B3LYP-D4/C-PCM with no outer waters predicts that the [AuI3]²⁻ anion in water (trigonal planar, singlet) has a highest harmonic wavenumber of 130 cm-1.

HSE06 on r2SCAN geometries predicts that an H atom (neighbours Zn at 1.73 Å (which has 4 O), Zn at 2.02 Å (5 O); nearest O at 2.45 and 2.50 Å) with the most spin in its sphere at interstitial H (charge 0; as H on metal; nearest metals Zn at 1.7 Å, Zn at 2.0 Å, Zn at 3.0 Å, Zn at 3.2 Å and In at 3.3 Å) in amorphous In-Ga-Zn-O (In:Ga:Zn = 1:1:4) (remark: a learned potential made the glass; the structure isn't a minimum in HSE06; this form is never the stable one in HSE06) has a net s spin on the atom (in its PAW sphere) of 0.252 electrons.

r2SCAN+rVV10 predicts that the reaction N-H* + TiI4 → N-TiI3* + HI on amorphous Si3N4 with surface densities of 4.3 NH2 and 4.3 NH per nm² (in-plane cell area 1.16 nm²) (remark: not checked against measurements; its edge-sharing tetrahedra may be unusually reactive; one patch of a glass that a learned potential made; other bonds change too; the slab has a lower form) has a reaction energy (from the separated reactants to the separated products) of -0.54 eV.

r2SCAN with semicore states gives an In atom (bonded to 5 O at 2.02 to 2.30 Å) in amorphous In-Ga-Zn-O (In:Ga:Zn = 2:2:1) (quenched sample no. 3, free of defects) (remark: such values missed their lab check, which had only other elements; a learned potential made the glass) a quadrupole coupling C_Q of ¹¹⁵In of -260 MHz.

r2SCAN with spin–orbit coupling predicts that B19 WIr (r2SCAN-optimized geometry with lattice parameters b < a < c) has a ballistic conductance per area (across the (111) plane) of 0.939 ×10¹⁵ S/m².

HSE06 ΔSCF on r2SCAN geometries predicts that O on C's site next to a vacancy of C in C [Fd-3m] (charge +2, atom: C with 3 C at 1.52 to 1.53 Å and 1 O at 1.56 Å, 1.6 Å from the defect) (remark: such values missed their lab check) has a core-level C 1s binding-energy shift (relative to the perfect crystal) of 3.45 eV.

rev-vdW-DF2 gives dissociation of adsorbed H2O2 into 2 adsorbed OH on Ni(111) (remark: this method missed its lab check; the saddle is mainly another motion than the bond's breaking) an activation barrier from the adsorbed reactant of 0.05 eV and an energy of the transition state relative to the gas-phase reactant of -0.51 eV.

rev-vdW-DF2//r2SCAN+rVV10 predicts that the etch step *Zn + *OH + HCl(g) → *Zn-Cl + H2O(g) (HCl turning OH into H2O, with its Cl going to Zn) on amorphous InGaZnO4 (6.9 OH/nm²) (1.16 nm² slab cell) (remark: not checked against measurements; one patch of a glass that a learned potential made; the surface is metastable, as it has a lower form) has a reaction energy (from the separated reactants to the separated products, at the best site found) of -0.77 eV.

optB86b-vdW on r2SCAN geometries gives vacancy-assisted Hf migration in Mo [Im-3m, No. 229] (on the Mo sublattice, in a pair with one Mo vacancy) (remark: not checked against measurements) a migration barrier (in all three dimensions) of 1.26 eV, a top of the highest hop in which the guest moves (above the lowest guest-vacancy pair) of 0.88 eV and a solute-vacancy binding energy (positive if they attract) of 0.07 eV.

ωB97M-V//PBE0-D3(BJ) predicts that the gas-phase reaction SiMe2Cl2 + HF → SiMeFCl2 + CH4 has a reaction enthalpy at 298 K of -133.9 kJ/mol, a Gibbs energy of reaction at 298 K and 1 bar of -134 kJ/mol, a Gibbs energy of reaction at 500 K and 1 bar of -134 kJ/mol and a Gibbs energy of reaction at 700 K and 1 bar of -133 kJ/mol.

harmonic transition-state theory on r2SCAN+rVV10//rev-vdW-DF2 gives SiH2I* → SiHI* + H* on the Si-terminated tetragonal MoSi2(112) surface (remark: the same calculation in rev-vdW-DF2 missed its lab check on barriers) a log10 of the forward rate constant in s⁻¹ (200 °C) of 6.1, a log10 of the forward rate constant in s⁻¹ (300 °C) of 7.2, a log10 of the forward rate constant in s⁻¹ (400 °C) of 8.0 and a log10 of the backward rate constant in s⁻¹ (300 °C, per site at unit coverages) of 3.5.

rev-vdW-DF2 predicts that Si2H6 on Si-terminated CoSi2(111) with 3.6 preadsorbed CO per nm² (slab cell with a surface area of 1.12 nm²) has a longest Si-H bond length within the adsorbate of 1.50 Å and a Si-Si bond length within the adsorbate of 2.35 Å.

DFT-r2SCAN predicts that slip by 1/2[110] on the (001) plane in Ir [Fm-3m, No. 225] (remark: not checked against measurements) has a unstable stacking fault energy (relaxed only along the normal) of 1152 mJ/m², a fraction of the slip at the energy's maximum (relaxed only along the normal) of 0.35 and a greatest restoring stress (relaxed only along the normal) of 21.51 GPa.

r2SCAN+rVV10 with HSE06 band edges predicts that F_i in sphalerite ZnTe (chemical potentials referenced to the elemental phases) (remark: a lower state may be missing; not checked against measurements) has a formation energy with Fermi level in mid gap of -2.63 eV and a most stable charge with Fermi level in mid gap of -1 e.

RPBE + transition-state theory with r2SCAN vibrations gives Mo3Al [Pm-3n] (stoichiometric crystal) (remark: the same calculation in r2SCAN missed its lab check on diffusion in compounds; a lower path may exist) a Arrhenius activation energy at 300 °C of the net-transport (not tracer) diffusivity of Al of 6.65 eV, a log10 of the net-transport (not tracer) diffusivity of Al in cm²/s at 100 °C of -87.0, a log10 of the net-transport (not tracer) diffusivity of Al in cm²/s at 300 °C of -55.7 and a log10 of the net-transport (not tracer) diffusivity of Al in cm²/s at 400 °C of -47.0.

HSE06 on r2SCAN geometries gives Na_i at the I2 fault lying in the (0001) plane in AlN [P6_3mc, No. 186] (net charge +1 e) (remark: not checked against measurements) a segregation energy (on the lowest site in the fault, negative if bound, from the side of the polar fault on which the guest's energy is lower) of 1.324 eV and a segregation energy (on the lowest site near the fault, negative if bound, from the side of the polar fault on which the guest's energy is lower) of 0.004 eV.